Simulation summary

Calculations on the tetragonal ScCo2BSi (100) surface (No. 107) (5.4 Å film) with r²SCAN yield a D(E) averaged from about 0.2 eV below to about 0.2 eV above E_F of 0.678 states/eV per atom.
Calculations on the Hf_Ti defect in hexagonal Ti3Nb2Ge3 (No. 193) (1 in 12) with PBEsol yield a substitution energy E_sub of -0.18 eV.
With PBEsol+U, we obtain for the neutral V_Li defect in tetragonal Li2InAlSe4 (No. 121) (40-atom cell) a cell spin magnetic moment of 0.998 μB and a largest atomic spin magnetic moment of 0.103 μB.
Calculations on Cu4Hg2Ge2Te3S5 (Pm) with SG4 (remark: doubtful: it includes the strain energy of another functional's geometry) yield a formation energy from the elements of -0.15 eV per atom.